| Crystal | Symmetry | Case | Functional | Remark | Result |
|---|---|---|---|---|---|
| hexagonal GaHfPt | No. 190 | Sc on the Hf site (ScHf), substitution level 1/12 | hybrid DFT (HSE06) | - | electronic DOS in a window of about ±0.4 eV centered on the Fermi energy 0.242 states/eV per atom |
| orthorhombic KO<sub>4</sub>Pt<sub>2</sub>Rb | No. 38 | - | DFT (r2SCAN) | - | formation enthalpy -1.06 eV atom⁻¹ |
| rhodium(III) oxide(II) | - | (100) surface plane, 10.8 Å slab | r2SCAN+SOC | doubtful: it includes the strain energy of another functional's geometry | γ<sub>surf</sub> 1.60 J/m2 |
| Mo2GaC | R3m | - | DFT-PBEsol | - | wavenumber of the lowest-lying optical phonon at the Brillouin zone centre (negative if imaginary) 117.8 cm-1 |
| trigonal Cd<sub>5</sub>HgS<sub>4</sub>Se<sub>2</sub> | No. 156 | neutral S vacancy defect (VS) (site 4 of 4), 36-atom supercell | DFT (r2SCAN) | - | mean outward relaxation of the nearest neighbours around the defect -0.375 Å; max. displacement of host atoms 0.821 Å |
| rhombohedral silver fulminate (AgCNO) | - | Li on the Ag site (LiAg), substitution level 1/6 | DFT-PBEsol | - | substitution energy E<sub>sub</sub> -2.34 eV |
| monoclinic Ge<sub>4</sub>Se<sub>2</sub>Sn<sub>3</sub>Te<sub>5</sub> | No. 8 | Ga on the Sn site (GaSn) (site 2 of 3), substitution level 1/9 | SevenNet-l3i5 (machine-learned potential) | - | substitution energy E<sub>sub</sub> 0.16 eV |
| triclinic Ge<sub>5</sub>N<sub>6</sub>O<sub>3</sub>Re | No. 1 | intermediate pair | hybrid DFT (HSE06) | - | computed widest DOS gap near the Fermi level E<sub>F</sub> 2.023 eV; computed energy of the lowest unoccupied state relative to the highest occupied state 1.748 eV; total magnetic moment per cell 2 Bohr magnetons; largest local spin magnetic moment μ<sub>spin</sub> 0.461 Bohr magnetons; defect–defect interaction energy (negative if attractive) -0.241 eV |
| Zn2In3 | P4/mbm | (100) surface, 10.8 Å film | DFT (LDA) | - | γ<sub>surf</sub> 0.83 J/m2 |
| hexagonal AgSiSr | No. 194 | neutral C interstitial defect (C<sub>i</sub>), 24-atom supercell | hybrid DFT (HSE06) | - | electronic DOS in a window of about ±0.4 eV centered on the Fermi energy 0.472 states/eV per atom |
| trigonal BaIrO<sub>6</sub>Pd(11-20) surface | No. 149 | 10.5 Å slab | DFT (r2SCAN) | doubtful: it includes the strain energy of another functional's geometry | γ<sub>surf</sub> 1.16 J/m2 |
| monoclinic Ge<sub>3</sub>SeSn<sub>2</sub>Te<sub>4</sub> | No. 8 | neutral Ge-on-Te antisite (GeTe) (site 4 of 4), relative to the pure elements, supercell of 30 atoms | PET-OMat-S (machine-learned potential) | doubtful: it includes the strain energy of another functional's geometry | ΔE<sub>f</sub> 1.22 eV |